| Formula | System | Functional | Remark | net growth per cycle (GPC) of Mo at 300 °C [atoms/nm²] |
|---|---|---|---|---|
| molybdenum thermal ALD on the Mo(110) surface by alternating Mo(CO)6 and HCOOH pulses | doses: 10 Pa for 2 s then 100 Pa for 10 s, with 5 s purges | a mean-field microkinetic model on rev-vdW-DF2 (worse than guessing on published processes) | this model missed its lab check; the model has no sink for the precursor's carbon, so any that stays limits growth; saturation is unsure, as dense layers rebuild the surface; unlimited, CVD-like growth from an endless supply of gas, with solid MoC favoured | 24000 |